Simulation summary

We ran r2SCAN with the gap of HSE06, with independent particles on SrCaTe2 (R-3m) and found that its film extinction coefficient at 248 nm is 1.39 and its film n at 248 nm is 2.82. When tungstic oxide (WO3) (P6) is calculated with HSE06, the theoretical energy gap is 3.7 eV. Measurements on WO3 (P21/c) find a band gap of 2.7 eV (n-type). When Cd2SiTe2Se2 (C2) is calculated with r²SCAN, the electronic dielectric permittivity εel (r2SCAN meta-GGA) is 7.51. We ran r2SCAN+rVV10 on Tl3AsTe3 (P213) (temperature: 300) and found that its lattice contribution to the c-axis thermal conductivity at 300 K from Boltzmann transport theory at the r2SCAN level is 0.23 W/mK.